Relaxed structures from a DFT study of the reaction N-H* + W(NtBu)2(NMe2)2 → N-W(NtBu)(NHtBu)(NMe2)2* (addition across a double bond) on β-Si3N4(0001) with 6.0 NH2 and 6.0 NH per nm²

They can include metastable forms, forms that only their symmetry keeps from distorting, and reference structures, such as a clean host or a free molecule. Many lattices were held, and may come from another functional. Learned potentials proposed many of the starting structures, and made any amorphous part.

A slab (12 C, 75 H, 73 N, 45 Si and 1 W atoms), relaxed in r2SCAN+rVV10 with the first 60 atoms held:
206
Lattice="13.1581 0 0 -6.5791 11.3953 0 0 0 30" pbc="T T F"
H 10.907 0.976 6
H 6.859 1.361 6
H 1.971 1.461 6
H 4.328 4.775 6
H 0.28 5.159 6
H 8.55 5.26 6
H -2.251 8.573 6
H 6.859 8.958 6
H 1.971 9.058 6
H 4.546 1.866 6.36
H -0.657 2.727 6.36
H 9.268 3.005 6.359
H -2.033 5.664 6.36
H 5.922 6.525 6.36
H 2.69 6.803 6.359
H 4.546 9.463 6.36
H -0.657 10.323 6.36
H -3.89 10.602 6.359
N 8.772 0 7.197
Si 10.487 0.212 7.197
Si 7.731 1.378 7.197
Si 1.52 2.207 7.197
N -0.203 2.392 7.197
N 4.609 2.426 7.197
N 8.752 2.779 7.197
N 2.193 3.798 7.197
Si 3.908 4.011 7.197
Si 1.152 5.177 7.197
Si 8.099 6.006 7.197
N -1.97 6.225 7.197
N 6.376 6.19 7.197
N 2.173 6.577 7.197
N -4.386 7.597 7.197
Si -2.672 7.809 7.197
Si 7.731 8.975 7.197
Si 1.52 9.804 7.197
N -0.203 9.989 7.197
N 4.609 10.023 7.197
N -4.406 10.375 7.197
N 4.386 0 8.649
N 10.985 1.02 8.649
N 1.97 1.372 8.649
N 6.782 1.406 8.649
Si 5.059 1.591 8.649
Si -1.152 2.42 8.649
Si 9.251 3.586 8.649
N -2.193 3.798 8.649
N 4.406 4.818 8.649
N 0.203 5.205 8.649
N 8.549 5.171 8.649
Si -1.52 5.39 8.649
Si 5.427 6.218 8.649
Si 2.672 7.384 8.649
N 4.386 7.597 8.649
N -2.173 8.617 8.649
N 1.97 8.969 8.649
N 6.782 9.003 8.649
Si 5.059 9.188 8.649
Si -1.152 10.017 8.649
Si -3.908 11.183 8.649
N 8.772 -0.001 10.13
Si 10.493 0.201 10.103
Si 7.738 1.389 10.099
Si 1.505 2.207 10.102
N -0.22 2.39 10.096
N 4.615 2.414 10.093
N 8.761 2.791 10.094
N 2.192 3.798 10.13
Si 3.913 3.999 10.102
Si 1.159 5.189 10.102
Si 8.085 6.006 10.101
N -1.962 6.21 10.095
N 6.36 6.19 10.095
N 2.181 6.591 10.095
N -4.386 7.597 10.129
Si -2.664 7.796 10.101
Si 7.739 8.988 10.099
Si 1.506 9.804 10.103
N -0.219 9.989 10.094
N 4.618 10.01 10.095
N -4.399 10.39 10.094
N 6.793 1.421 11.549
N 4.386 0.001 11.647
N 10.989 1.001 11.56
N 1.949 1.375 11.558
Si 5.074 1.588 11.554
Si -1.164 2.406 11.558
Si 9.246 3.599 11.556
N 10.964 3.796 11.648
N 4.408 4.803 11.555
N 0.216 5.217 11.557
N 8.533 5.172 11.554
Si -1.504 5.382 11.555
Si 5.416 6.207 11.556
Si 2.667 7.4 11.558
N -2.166 8.598 11.554
N 1.95 8.972 11.558
N 6.795 9.017 11.552
Si 5.074 9.185 11.557
Si -1.163 10.005 11.556
Si -3.912 11.199 11.557
N 4.386 7.598 11.651
N -0.161 2.417 12.943
N 4.556 2.455 12.932
N 8.749 2.725 12.939
N -2.012 6.246 12.938
N 6.423 6.214 12.937
N 2.175 6.523 12.94
N -0.162 10.013 12.941
N 4.558 10.048 12.942
N -4.4 10.317 12.938
Si 10.471 0.228 13.024
Si 7.717 1.362 13.012
Si 1.534 2.209 13.02
Si 3.894 4.027 13.017
Si 1.142 5.163 13.021
Si 8.118 6.003 13.016
Si -2.677 7.817 13.013
Si 7.734 8.951 13.005
Si 1.533 9.806 13.022
N 8.766 0.001 13.176
N 2.19 3.799 13.183
N -4.38 7.59 13.172
H 4.143 1.82 13.617
H 9.507 2.673 13.622
H -0.5 3.098 13.624
H -2.435 5.613 13.619
H 2.936 6.469 13.619
H 6.091 6.9 13.617
H 4.1 9.414 13.601
H -3.637 10.264 13.615
H -0.496 10.71 13.611
N 10.899 1.124 14.441
N 6.698 1.28 14.4
N 2.1 1.376 14.425
N 4.337 4.93 14.426
N 0.143 5.096 14.432
N 8.682 5.176 14.426
N -2.245 8.719 14.423
N 6.714 8.875 14.396
N 2.109 8.982 14.423
H 6.041 2.035 14.544
H 5.321 5.133 14.549
H 6.016 9.606 14.457
H 1.795 0.421 14.555
H 11.881 1.335 14.57
H 8.37 4.225 14.567
H -0.527 5.843 14.562
H 1.831 8.02 14.56
H -1.265 8.933 14.552
H 10.486 0.763 15.295
H 7.179 1.04 15.256
H 2.04 1.909 15.283
H 3.92 4.589 15.283
H 0.642 4.892 15.288
H 8.619 5.716 15.28
H -2.66 8.37 15.277
H 7.195 8.744 15.276
H 2.114 9.508 15.289
H 4.565 8.466 15.908
H -0.107 10.405 16.027
H 8.705 2.39 16.196
H 5.799 10.683 16.172
H 0.355 7.968 16.501
H -1.685 10.264 16.814
H 10.996 2.853 17.042
C 4.342 8.518 16.981
C -0.625 10.477 16.987
H 8.045 3.775 17.085
C 8.277 2.707 17.151
H 3.379 8.035 17.153
C 5.566 10.59 17.241
H 7.346 2.16 17.32
H 6.048 0.108 17.352
H -1.19 7.782 17.352
H 5.118 7.944 17.512
C -0.139 8.064 17.473
N 4.308 9.894 17.453
H 12.101 0.201 17.664
H 6.397 10.05 17.721
H 10.41 4.257 17.95
C 10.579 3.176 18
C -0.019 9.503 17.995
H 0.33 7.366 18.172
N 1.374 9.803 18.195
C 9.265 2.436 18.286
N 9.54 1.028 18.38
W 2.884 10.661 18.558
H 11.31 2.976 18.788
H -1.808 9.404 19.228
C -0.743 9.63 19.342
C 8.671 2.908 19.619
H 8.46 3.981 19.59
H -0.638 10.647 19.729
H 7.741 2.371 19.827
H -0.318 8.938 20.074
H 9.369 2.713 20.438
H 2.205 8.481 20.498
N 3.248 10.303 20.452
H 10.932 0.664 20.771
C 2.806 9.111 21.154
C 4.045 11.162 21.308
H 3.664 8.521 21.51
H 4.948 10.64 21.66
H 2.202 9.379 22.034
H 10.051 0.069 22.198

A slab (12 C, 75 H, 73 N, 45 Si and 1 W atoms), relaxed in r2SCAN+rVV10 with the first 60 atoms held:
206
Lattice="13.1581 0 0 -6.5791 11.3953 0 0 0 30" pbc="T T F"
H 10.907 0.976 6
H 6.859 1.361 6
H 1.971 1.461 6
H 4.328 4.775 6
H 0.28 5.159 6
H 8.55 5.26 6
H -2.251 8.573 6
H 6.859 8.958 6
H 1.971 9.058 6
H 4.546 1.866 6.36
H -0.657 2.727 6.36
H 9.268 3.005 6.359
H -2.033 5.664 6.36
H 5.922 6.525 6.36
H 2.69 6.803 6.359
H 4.546 9.463 6.36
H -0.657 10.323 6.36
H -3.89 10.602 6.359
N 8.772 0 7.197
Si 10.487 0.212 7.197
Si 7.731 1.378 7.197
Si 1.52 2.207 7.197
N -0.203 2.392 7.197
N 4.609 2.426 7.197
N 8.752 2.779 7.197
N 2.193 3.798 7.197
Si 3.908 4.011 7.197
Si 1.152 5.177 7.197
Si 8.099 6.006 7.197
N -1.97 6.225 7.197
N 6.376 6.19 7.197
N 2.173 6.577 7.197
N -4.386 7.597 7.197
Si -2.672 7.809 7.197
Si 7.731 8.975 7.197
Si 1.52 9.804 7.197
N -0.203 9.989 7.197
N 4.609 10.023 7.197
N -4.406 10.375 7.197
N 4.386 0 8.649
N 10.985 1.02 8.649
N 1.97 1.372 8.649
N 6.782 1.406 8.649
Si 5.059 1.591 8.649
Si -1.152 2.42 8.649
Si 9.251 3.586 8.649
N -2.193 3.798 8.649
N 4.406 4.818 8.649
N 0.203 5.205 8.649
N 8.549 5.171 8.649
Si -1.52 5.39 8.649
Si 5.427 6.218 8.649
Si 2.672 7.384 8.649
N 4.386 7.597 8.649
N -2.173 8.617 8.649
N 1.97 8.969 8.649
N 6.782 9.003 8.649
Si 5.059 9.188 8.649
Si -1.152 10.017 8.649
Si -3.908 11.183 8.649
Si 10.491 0.199 10.099
Si 7.74 1.388 10.098
Si 1.506 2.212 10.099
N -0.219 2.396 10.093
N 4.613 2.413 10.091
N 8.761 2.791 10.094
N 2.19 3.803 10.129
Si 3.911 3.997 10.099
Si 1.156 5.195 10.105
Si 8.083 6.006 10.1
N -1.965 6.208 10.095
N 6.357 6.189 10.096
N 2.175 6.601 10.105
N -4.387 7.596 10.125
Si -2.665 7.794 10.093
Si 7.737 8.987 10.097
Si 1.511 9.799 10.121
N -0.214 9.983 10.095
N 4.61 10.006 10.096
N -4.401 10.389 10.09
N 2.194 11.392 10.129
N 10.993 1.004 11.548
N 6.795 1.425 11.546
Si 5.077 1.581 11.547
N -2.165 8.596 11.541
N 6.787 9.013 11.545
Si -3.908 11.202 11.545
N 1.955 1.38 11.55
Si -1.163 2.41 11.552
Si 9.24 3.601 11.558
N 4.406 4.796 11.555
N 0.212 5.224 11.562
N 8.524 5.173 11.555
Si -1.509 5.384 11.558
Si 5.409 6.201 11.555
Si 2.656 7.408 11.576
N 1.948 8.982 11.603
Si 5.067 9.175 11.554
Si -1.156 9.999 11.555
N -2.188 11.389 11.638
N 10.96 3.797 11.653
N 4.378 7.589 11.656
N -0.155 2.425 12.93
N 4.549 2.436 12.924
N 8.736 2.738 12.949
N 6.409 6.212 12.941
N -2.025 6.251 12.938
N -0.16 10.02 12.948
N 4.558 10.043 12.929
N -4.405 10.329 12.92
Si 10.487 0.225 13.008
Si 7.715 1.365 13.013
Si 1.537 2.211 13.013
Si 3.896 4.008 13.009
Si 1.136 5.163 13.028
Si 8.104 6.008 13.014
N 2.163 6.536 12.968
Si -2.703 7.818 12.986
Si 7.724 8.972 12.998
Si 1.541 9.835 13.086
N 8.783 0.026 13.16
N 2.19 3.802 13.181
N 8.757 7.596 13.157
H 4.128 1.801 13.604
H 9.505 2.678 13.617
H -0.502 3.089 13.623
H -2.453 5.621 13.619
H 2.937 6.432 13.626
H 6.077 6.901 13.616
H -3.641 10.261 13.595
H -0.496 10.739 13.595
H 4.262 9.449 13.7
N 10.985 1.078 14.422
N 6.681 1.22 14.383
N 2.097 1.374 14.42
N 4.359 4.878 14.424
N 0.132 5.087 14.434
N 8.666 5.19 14.428
N -2.287 8.77 14.354
N 6.764 8.911 14.422
H -1.318 9.043 14.433
H 1.792 0.416 14.539
H 11.982 1.248 14.481
H 5.346 5.072 14.536
H 5.999 1.938 14.581
H 8.365 4.233 14.562
H -0.534 5.837 14.565
H 1.726 8.135 14.604
N 1.947 9.136 14.63
H 6.087 9.634 14.626
H 3.983 7.633 14.704
H 7.105 0.834 15.216
H -2.698 8.489 15.231
H 7.29 8.655 15.247
H 10.649 0.601 15.254
H 2.015 1.9 15.281
H 3.954 4.51 15.275
H 0.631 4.883 15.291
H 8.588 5.726 15.283
H 9.572 2.426 15.713
H 5.29 7.299 15.835
C 4.258 7.656 15.76
H -0.108 9.085 15.816
H -2.074 10.437 16.123
H 7.885 2.44 16.274
H 3.624 6.914 16.277
N 4.139 9.001 16.292
C 8.929 2.471 16.591
W 2.249 9.724 16.58
N 0.278 9.309 16.725
H -1.865 7.752 16.758
N 9.134 0.017 16.963
H 6.128 9.034 16.988
H 9.103 3.425 17.097
H 5.38 0.149 17.178
H 11.396 1.442 17.205
C -1.75 10.599 17.153
C 5.107 9.228 17.345
C 9.252 1.339 17.571
H 1.614 7.144 17.712
C -1.618 8.139 17.749
C -0.845 9.465 17.667
H 5.06 10.262 17.694
H -2.641 10.704 17.783
C 10.703 1.517 18.046
H -1.005 7.381 18.244
H 4.939 8.572 18.216
H -2.546 8.257 18.32
H 7.257 1.362 18.416
N 2.365 8.979 18.424
H 10.824 2.505 18.499
C 2.075 7.572 18.607
H 10.976 0.766 18.791
C 8.29 1.464 18.757
H 2.988 7.004 18.838
C -0.414 9.837 19.081
H 0.236 10.711 19.078
H 8.404 2.452 19.212
H 1.376 7.417 19.445
H 8.481 0.711 19.522
H 3.318 10.535 19.456
H 0.104 9.02 19.581
C 2.871 9.563 19.645
H -1.306 10.074 19.668
H 3.634 8.921 20.107
H 2.065 9.689 20.388

A slab (12 C, 75 H, 73 N, 45 Si and 1 W atoms), relaxed in r2SCAN+rVV10 with the first 60 atoms held:
206
Lattice="13.1581 0 0 -6.5791 11.3953 0 0 0 30" pbc="T T F"
H 10.907 0.976 6
H 6.859 1.361 6
H 1.971 1.461 6
H 4.328 4.775 6
H 0.28 5.159 6
H 8.55 5.26 6
H -2.251 8.573 6
H 6.859 8.958 6
H 1.971 9.058 6
H 4.546 1.866 6.36
H -0.657 2.727 6.36
H 9.269 3.005 6.359
H -2.033 5.664 6.36
H 5.922 6.525 6.36
H 2.689 6.803 6.359
H 4.546 9.463 6.36
H -0.657 10.323 6.36
H -3.89 10.602 6.359
N 8.772 0 7.197
Si 10.487 0.212 7.197
Si 7.731 1.379 7.197
Si 1.52 2.207 7.197
N -0.203 2.392 7.197
N 4.609 2.426 7.197
N 8.752 2.779 7.197
N 2.193 3.798 7.197
Si 3.908 4.011 7.197
Si 1.152 5.177 7.197
Si 8.099 6.006 7.197
N -1.97 6.225 7.197
N 6.376 6.191 7.197
N 2.173 6.577 7.197
N -4.386 7.597 7.197
Si -2.672 7.809 7.197
Si 7.731 8.975 7.197
Si 1.52 9.804 7.197
N -0.203 9.989 7.197
N 4.609 10.023 7.197
N -4.406 10.375 7.197
N 4.386 0 8.649
N 10.985 1.02 8.649
N 1.97 1.372 8.649
N 6.783 1.406 8.649
Si 5.059 1.591 8.649
Si -1.152 2.42 8.649
Si 9.251 3.586 8.649
N -2.193 3.799 8.649
N 4.406 4.818 8.649
N 0.203 5.205 8.649
N 8.549 5.171 8.649
Si -1.52 5.389 8.649
Si 5.427 6.218 8.649
Si 2.672 7.384 8.649
N 4.386 7.597 8.649
N -2.173 8.617 8.649
N 1.97 8.969 8.649
N 6.782 9.003 8.649
Si 5.059 9.188 8.649
Si -1.152 10.017 8.649
Si -3.908 11.183 8.649
N 8.772 0 10.129
Si 10.492 0.2 10.099
Si 7.738 1.39 10.102
Si 1.506 2.208 10.101
N -0.218 2.393 10.093
N 4.617 2.413 10.095
N 8.759 2.792 10.094
N 2.192 3.799 10.131
Si 3.913 3.999 10.102
Si 1.158 5.19 10.103
Si 8.084 6.006 10.101
N -1.962 6.21 10.094
N 6.36 6.19 10.095
N 2.18 6.591 10.095
N -4.386 7.597 10.129
Si -2.664 7.796 10.099
Si 7.739 8.987 10.1
Si 1.506 9.805 10.102
N -0.219 9.989 10.095
N 4.616 10.01 10.093
N -4.398 10.39 10.095
N 10.992 1.003 11.549
N 1.954 1.378 11.556
N 6.795 1.421 11.557
Si 5.076 1.589 11.558
Si -1.162 2.408 11.554
Si 9.244 3.601 11.556
N 10.964 3.797 11.647
N 4.409 4.801 11.556
N 0.215 5.221 11.558
N 8.528 5.173 11.555
Si -1.505 5.383 11.556
Si 5.413 6.207 11.555
Si 2.668 7.401 11.556
N 4.386 7.598 11.647
N -2.167 8.599 11.552
N 1.953 8.974 11.556
N 6.793 9.016 11.552
Si 5.074 9.185 11.555
Si -1.162 10.006 11.556
Si -3.912 11.199 11.557
N 4.387 0 11.652
N -0.154 2.424 12.934
N 4.565 2.455 12.941
N 8.749 2.732 12.943
N -2.025 6.247 12.937
N 6.414 6.213 12.939
N 2.177 6.527 12.939
N -0.155 10.02 12.941
N 4.566 10.052 12.938
N -4.409 10.32 12.936
Si 10.479 0.23 13.011
Si 7.725 1.366 13.021
Si 1.539 2.212 13.018
Si 3.899 4.027 13.021
Si 1.146 5.166 13.021
Si 8.108 6.003 13.017
Si -2.695 7.817 13.004
Si 7.72 8.958 13.013
Si 1.543 9.81 13.019
N 8.775 0.005 13.171
N 2.194 3.802 13.184
N 8.763 7.592 13.172
H 4.142 1.822 13.621
H 9.518 2.676 13.613
H -0.499 3.096 13.621
H -2.45 5.613 13.616
H 2.939 6.475 13.618
H 6.078 6.896 13.62
H 4.137 9.423 13.619
H -3.649 10.265 13.617
H -0.475 10.733 13.6
N 10.915 1.148 14.401
N 6.727 1.274 14.427
N 2.103 1.376 14.423
N 4.337 4.931 14.429
N 0.144 5.109 14.428
N 8.669 5.179 14.431
N -2.249 8.738 14.394
N 6.719 8.876 14.419
N 2.116 8.99 14.427
H 1.788 0.422 14.545
H -0.533 5.852 14.54
H -1.269 8.983 14.45
H 11.895 1.339 14.56
H 6.047 2.005 14.586
H 8.362 4.224 14.564
H 5.318 5.134 14.569
H 1.817 8.031 14.551
H 6.049 9.62 14.561
H 10.444 0.879 15.254
H 7.188 0.984 15.281
H 2.021 1.904 15.282
H 3.896 4.615 15.284
H 0.639 4.921 15.291
H 8.579 5.717 15.284
H -2.599 8.387 15.277
H 7.218 8.663 15.273
H 2.016 9.519 15.287
H -0.132 8.342 16.044
H -1.325 10.571 16.006
H 9.053 2.371 16.09
H 3.968 8.216 16.221
H 4.757 10.6 16.269
H 6.748 2.948 16.878
H 9.74 3.746 16.964
C 9.463 2.69 17.051
H 5.422 7.694 17.087
C 0.073 8.517 17.108
H 6.231 10.152 17.146
C -1.098 10.638 17.077
C 4.399 8.065 17.214
H 5.563 0.298 17.342
H 10.367 2.11 17.253
C 5.183 10.448 17.264
H 1.022 8.036 17.351
N 0.135 9.939 17.407
H -1.951 10.209 17.627
H 3.817 7.301 17.738
H -0.725 8.026 17.687
H 11.726 0.001 17.808
C 7.161 3.269 17.839
H 7.377 4.341 17.78
C 4.395 9.374 18.016
C 8.437 2.479 18.164
N 3.035 9.798 18.209
N 8.1 1.085 18.277
W 1.55 10.721 18.516
H 6.405 3.109 18.613
H 6.067 8.824 19.29
C 5.025 9.142 19.396
C 9.015 2.95 19.504
H 9.275 4.012 19.458
H 9.914 2.378 19.747
H 4.482 8.366 19.94
H 4.996 10.062 19.985
H 8.288 2.805 20.308
N 1.142 10.438 20.412
H 2.113 8.581 20.539
H 6.671 0.845 20.655
C 1.555 9.271 21.171
C 0.384 11.364 21.234
H 0.682 8.74 21.578
H -0.527 10.888 21.626
H 2.191 9.561 22.021
H 7.559 0.301 22.097

A slab (12 C, 75 H, 73 N, 45 Si and 1 W atoms), relaxed in r2SCAN+rVV10 with the first 60 atoms held:
206
Lattice="13.1581 0 0 -6.5791 11.3953 0 0 0 30" pbc="T T F"
H 10.907 0.976 6
H 6.859 1.361 6
H 1.971 1.461 6
H 4.328 4.775 6
H 0.28 5.159 6
H 8.55 5.26 6
H -2.251 8.573 6
H 6.859 8.958 6
H 1.971 9.058 6
H 4.546 1.866 6.36
H -0.657 2.727 6.36
H 9.269 3.005 6.359
H -2.033 5.664 6.36
H 5.922 6.525 6.36
H 2.689 6.803 6.359
H 4.546 9.463 6.36
H -0.657 10.323 6.36
H -3.89 10.602 6.359
N 8.772 0 7.197
Si 10.487 0.212 7.197
Si 7.731 1.379 7.197
Si 1.52 2.207 7.197
N -0.203 2.392 7.197
N 4.609 2.426 7.197
N 8.752 2.779 7.197
N 2.193 3.798 7.197
Si 3.908 4.011 7.197
Si 1.152 5.177 7.197
Si 8.099 6.006 7.197
N -1.97 6.225 7.197
N 6.376 6.191 7.197
N 2.173 6.577 7.197
N -4.386 7.597 7.197
Si -2.672 7.809 7.197
Si 7.731 8.975 7.197
Si 1.52 9.804 7.197
N -0.203 9.989 7.197
N 4.609 10.023 7.197
N -4.406 10.375 7.197
N 4.386 0 8.649
N 10.985 1.02 8.649
N 1.97 1.372 8.649
N 6.783 1.406 8.649
Si 5.059 1.591 8.649
Si -1.152 2.42 8.649
Si 9.251 3.586 8.649
N -2.193 3.799 8.649
N 4.406 4.818 8.649
N 0.203 5.205 8.649
N 8.549 5.171 8.649
Si -1.52 5.389 8.649
Si 5.427 6.218 8.649
Si 2.672 7.384 8.649
N 4.386 7.597 8.649
N -2.173 8.617 8.649
N 1.97 8.969 8.649
N 6.782 9.003 8.649
Si 5.059 9.188 8.649
Si -1.152 10.017 8.649
Si -3.908 11.183 8.649
Si 10.493 0.199 10.101
Si 7.739 1.389 10.099
Si 1.506 2.207 10.102
N -0.219 2.39 10.095
N 4.616 2.413 10.094
N 8.76 2.791 10.092
N 2.193 3.798 10.131
Si 3.914 3.999 10.101
Si 1.16 5.188 10.101
Si 8.085 6.007 10.101
N -1.961 6.211 10.094
N 6.36 6.191 10.095
N 2.182 6.59 10.094
N -4.386 7.598 10.131
Si -2.664 7.797 10.101
Si 7.738 8.988 10.102
Si 1.505 9.804 10.102
N -0.22 9.988 10.094
N 4.618 10.009 10.096
N -4.399 10.389 10.095
N 2.193 11.394 10.128
N 6.795 1.42 11.55
N 4.385 0.001 11.647
N 10.991 1.001 11.554
N 1.951 1.374 11.557
Si 5.077 1.587 11.554
Si -1.163 2.405 11.557
Si 9.248 3.601 11.552
N -2.192 3.797 11.646
N 4.411 4.801 11.556
N 0.216 5.217 11.555
N 8.533 5.174 11.553
Si -1.504 5.383 11.554
Si 5.416 6.207 11.556
Si 2.668 7.4 11.555
N -2.166 8.598 11.557
N 1.948 8.97 11.556
N 6.795 9.018 11.557
Si 5.074 9.187 11.56
Si -1.164 10.007 11.555
Si -3.912 11.197 11.557
N 4.386 7.599 11.651
N -0.158 2.417 12.941
N 4.566 2.453 12.936
N 8.753 2.728 12.931
N -2.017 6.245 12.938
N 6.422 6.217 12.937
N 2.182 6.514 12.935
N -0.162 10.024 12.94
N 4.56 10.053 12.945
N -4.401 10.318 12.94
Si 10.47 0.232 13.018
Si 7.725 1.367 13.012
Si 1.537 2.206 13.02
Si 3.899 4.023 13.017
Si 1.146 5.156 13.015
Si 8.116 6.003 13.017
Si -2.681 7.818 13.016
Si 7.727 8.955 13.016
Si 1.533 9.809 13.017
N 8.767 0 13.169
N 2.195 3.795 13.183
N -4.384 7.592 13.18
H 4.153 1.819 13.622
H 9.514 2.67 13.612
H -0.495 3.099 13.622
H -2.449 5.611 13.613
H 2.95 6.454 13.605
H 6.089 6.902 13.618
H 4.119 9.421 13.616
H -3.639 10.267 13.618
H -0.49 10.725 13.606
N 10.875 1.153 14.42
N 6.736 1.301 14.417
N 2.101 1.372 14.428
N 4.339 4.928 14.424
N 0.144 5.089 14.423
N 8.679 5.17 14.424
N -2.231 8.721 14.421
N 6.717 8.88 14.417
N 2.087 8.952 14.41
H 8.378 4.212 14.546
H -0.541 5.826 14.531
H 1.786 7.986 14.463
H -1.248 8.947 14.509
H 6.025 9.612 14.513
H 1.788 0.418 14.551
H 11.851 1.366 14.578
H 6.082 2.056 14.571
H 5.319 5.14 14.554
H 10.407 0.839 15.263
H 7.204 1.004 15.266
H 2.014 1.905 15.284
H 3.904 4.615 15.282
H 0.654 4.932 15.283
H 8.596 5.699 15.282
H -2.61 8.363 15.289
H 7.21 8.715 15.285
H 1.952 9.417 15.302
H 5.285 0.017 16.133
H 5.354 10.823 16.229
H 2.685 6.925 16.263
H 0.16 7.351 16.392
H 4.213 9.47 16.371
H -0.518 9.863 16.502
C 4.695 10.281 16.92
C -0.796 10.831 16.918
H 6.208 2.069 17.072
H 11.442 1.544 17.255
C 2.675 6.712 17.334
N 6.972 0.129 17.4
H 2.528 5.635 17.477
C 0.197 7.115 17.459
N 3.701 11.191 17.477
H 0.008 6.044 17.585
H 3.653 6.984 17.743
H 5.328 9.847 17.711
H -1.519 10.665 17.734
N 1.771 8.901 17.812
C 6.656 1.467 17.876
C 10.903 0.988 18.035
C 1.564 7.494 18.044
H -0.598 7.669 17.965
H 7.557 1.986 18.216
W 1.954 10.612 18.201
H 10.153 1.657 18.465
H 5.944 1.438 18.716
H 11.621 0.73 18.83
C 1.595 7.201 19.545
H 1.419 6.138 19.733
N 1.935 10.993 19.923
H 2.568 7.475 19.961
H 0.826 7.783 20.061
H 8.197 1.889 21.227
H 6.296 0.217 21.266
C 1.829 11.128 21.346
H 9.869 1.334 21.434
H 0.057 9.885 21.478
C 8.833 1.155 21.732
H 3.775 10.246 21.705
H 2.432 9.092 21.78
C 0.372 10.892 21.763
C 2.742 10.108 22.033
H 8.749 1.306 22.812
H 0.256 11.002 22.845
H 2.701 10.224 23.12
